Computed values

formula & symmetry & system & theory & remark & result \\
\hline
sinoite (Si$_{2}$N$_{2}$O) & - & Al-H pair (Al$_\text{Si}$–H$_\text{i}$), charge -1, spin 1/2, about C1 symmetry, nucleus: Al with 1 O at 1.71 Å and 3 N at 1.83 to 1.84 Å, part of the defect, 3.29 Å from the atom with the most spin & HSE06 hybrid DFT & this charge is never the stable one; the isotropic part lacks core polarization & ²⁷Al isotropic hyperfine coupling constant -1.25 MHz; axial part b of the aluminum-27 hyperfine interaction (A∥ = A$_{iso}$ + 2b) 0.47 MHz \\
TiF$_{3}$* on Si-terminated TiSi$_{2}$(021) (C49 phase, cell with a < c < b) & - & - & detailed balance with unit sticking on optB88-vdW//rev-vdW-DF2 & the same calculation in rev-vdW-DF2 missed its lab check on binding energies; the surface itself rearranges & log10 of the thermal desorption rate constant k$_{des}$ in s⁻¹ at 200 °C -6.6; log10 of the thermal desorption rate constant k$_{des}$ in s⁻¹ at 300 °C -2.4; log10 of the thermal desorption rate constant k$_{des}$ in s⁻¹ at 400 °C 0.6 \\
gaseous SnCl2(CO) & - & name: carbonyldichlorotin & ωB97M-V//ωB97X-D3(BJ) & - & Cl 3p character of the orbital vacated on vertical ionization 49 %; Sn 5s character of the orbital vacated on vertical ionization 29 %; Sn 5p character of the orbital vacated on vertical ionization 19 %; r$_{rms}$ (ionized orbital, vertical ionization) 2.1 angstrom \\
OH-terminated α-cristobalite SiO$_{2}$(101) bearing 4.9 single Si–OH groups per square nanometer & - & O atom (in C4H12NO3Si; bonded to 2 O) of the adsorbed product of the step O-SiMe2(NMe2)* + O3 → O-SiMe(NMe2)(CH2-OOOH)* (earlier: SiMe2(NMe2)2 binds at O-H and loses NMe2 as HNMe2), adsorbed at an areal density of 0.61/nm² & r2SCAN ΔSCF on r2SCAN+rVV10 geometries & not checked against measurements; the product may have lower forms & initial-state part of the O 1s shift (relative to O bonded to 2 O in gaseous O3) -4.66 eV \\
Ir & - & Pt-vacancy pair (PtIr–VIr), ground-state configuration along the migration path & DFT (PBEsol) & this method missed its lab check & lowest eigenvalue of the elastic dipole tensor (positive for lattice expansion) -10.8 eV; P$_{2}$, elastic dipole tensor eigenvalue with P$_{1}$ ≤ P$_{2}$ ≤ P$_{3}$ (positive for expansion) -10.4 eV; largest principal value of the elastic dipole tensor (positive for lattice expansion) -10.3 eV \\
H/Si(110) surface, H-covered everywhere but the reaction site & - & reaction Ge2H6(g) → GeH3* + GeH3* (dissociative adsorption; GeH3 goes to the Si atom and GeH3 to the Ge atom) at two bonded surface atoms (bare Si and bare Ge), 1.25 nm² surface cell & transition-state theory on rev-vdW-DF2//r2SCAN+rVV10 & r2SCAN+rVV10 missed its lab check on barriers & base-10 logarithm of the rate constant (s⁻¹) at 800 °C, with the adsorbed state as the initial state 10.3; base-10 logarithm of the rate constant (s⁻¹) at 1000 °C, with the adsorbed state as the initial state 10.7 \\
Si–O bond-breaking step in the wet etching of SiO$_{2}$ (modeled by the Si(OSiH$_{3}$)$_{2}$F-OSiH$_{3}$ cluster) by aqueous HO$_{2}$⁻ with retention of the etchant's O–O bond & - & 1 M etchant, 3 more waters treated explicitly, associative channel & ωB97M-V/C-PCM//B3LYP-D4 & this method missed its lab check & maximum Gibbs energy rise from the reactants or any on- or off-path minimum to a later transition state at 25 °C 72.7 kJ mol⁻¹; base-10 logarithm of the per-bond Eyring rate in s⁻¹ at 25 °C and an etchant concentration of 1 mol L⁻¹ 0.1 \\
gas-phase reaction Ga(NCO)3 → Ga(NCO)2 + NCO & - & - & CCSD(T)//PBE0-D3(BJ) & not checked against measurements & BDE_298 416.9 kJ mol⁻¹ \\
amorphous In-Ga-Zn oxide (In:Ga:Zn = 1:3:2) & - & Ga atom (bonded to 4 O; 3.80 Å from the defect) at interstitial H (charge -1; as a hydroxyl; nearest metals Ga at 2.4 Å, Zn at 2.6 Å, In at 2.9 Å, Zn at 3.0 Å and Zn at 3.0 Å) & HSE06 on r2SCAN geometries & such values missed their lab check; a learned potential made the glass; metals trap two of the electrons, and in HSE06 such forms are almost never as stable as charge +1; includes a lasting rearrangement of the glass & ⁷¹Ga C_Q -14.1 MHz \\
pristine W(110) & - & reaction HfCpCl3 → C5H4Cl3Hf* + H* (by C-H scission; HfCpCl3 = trichloro(cyclopentadienyl)hafnium) at a full inhibitor layer of aniline (bound by aniline → C6H6N* + ½ H2; 2.0 per nm²), 1.48 nm² surface unit cell, gas-phase pressure of 10 Pa & transition-state theory on optB88-vdW//r2SCAN+rVV10 & not checked against measurements; with estimated vibrations & Arrhenius activation energy of the reaction from the adsorbed state at 250 °C 0.51 eV; log10 of the rate constant from the adsorbed state in s⁻¹ at 250 °C 8.2; log10(k$_{rev}$/s⁻¹) at 250 °C 9.2; log10 γ (γ = reaction probability per collision) at 250 °C -3.3 \\
a-InGaZnO$_{4}$ (cooling rate 270 K/ps) & - & Zn atom (bonded to 4 O; 3.85 Å from the defect) at an O vacancy holding one H (charge -1; as H on metal; the missing O was bonded to 2 In and 2 Ga; nearest metals Ga at 1.8 Å, Ga at 2.3 Å, In at 2.5 Å, Zn at 3.4 Å and In at 3.5 Å) & LAK on r2SCAN geometries & such values missed their lab check; a learned potential made the glass; the structure isn't a minimum in HSE06; it may ionize in a larger cell; metals trap two of the electrons, and in HSE06 such forms are almost never as stable as charge +1; includes a lasting rearrangement of the glass & ⁶⁷Zn C_Q 19.8 MHz \\
amorphous 1:4:1 indium-gallium-zinc oxide & - & O atom (neighbours Ga at 1.86 Å (which has 3 O), Ga at 1.90 Å (5 O), Ga at 1.90 Å (4 O); 2.12 Å from the defect) at an O vacancy (charge +1; the missing O was bonded to 3 Ga; nearest metals Ga at 1.6 Å, Ga at 1.8 Å, Ga at 2.4 Å, Ga at 3.6 Å and Ga at 3.7 Å) & LAK on r2SCAN geometries & a learned potential made the glass; this form is never the stable one in HSE06 & s contribution to the local spin moment in the PAW sphere 0.008 electrons; p contribution to the atom's net spin in its projector augmented-wave (PAW) sphere 0.058 electrons \\
Si & Fd$\bar{3}$m & (311)-oriented surface, 18.0 Å thick slab, relaxed (1×1) surface, cleaved between atomic layers 0.41 Å apart, Si atom 0.76 Å below the topmost atom & r2SCAN meta-GGA & - & vertical shift from the bulk lattice site (positive towards the vacuum) 0.10 angstrom; magnitude of the lateral shift from the unrelaxed bulk position 0.21 angstrom; net Bader charge -0.02 e; minimum Si-Si distance 2.365 angstrom \\
β-Si$_{3}$N$_{4}$(0001) termination carrying 6.0 NH$_{2}$ + 6.0 NH per nm² & - & N atom (in F4H2MoN; bonded to 2 H and Mo) of the adsorbed product of the step N-MoF5* + NH3 → N-MoF4(NH2)* + HF (earlier: MoF6 binds at N-H and loses F as HF), adsorbed at an areal density of 0.67/nm² & r2SCAN ΔSCF on r2SCAN+rVV10 geometries & not checked against measurements; the product may have lower forms; less sure, as electrons probably drifted into a level that the hole pulls down & N 1s core-level shift with respect to N bound to 3 H atoms in gaseous NH$_{3}$ -3.61 eV; final-state effect on the N 1s core-electron binding energy shift from N bonded to 3 H in gaseous NH$_{3}$ -3.12 eV \\
gaseous IrFCl2⁻ & - & doublet, anion of: dichlorofluoroiridium & PBE0-D3(BJ)//ωB97X-D3(BJ) & - & ΔE$_{elec}$ (quartet − doublet) 0.12 eV \\
gaseous [Ti(SH)4]2 & - & - & PBE0-D3(BJ) & - & permanent electric dipole moment 1.01 D; HOMO energy level -7.56 eV; calculated energy difference between the LUMO and the HOMO 4.10 eV; ZPVE 204.3 kJ mol⁻¹; S°(298 K) 612 J/(mol K); harmonic IR peak position of the most intense band 400 cm-1 \\